{"formula": "C16 Zr2Ni", "sg": "I4/mcm", "case": "(101) surface plane, 4.1 Å film", "xc": "PW91", "remark": "doubtful: it includes the strain energy of another functional's geometry", "surface energy per unit area [J/m2]": 1.89}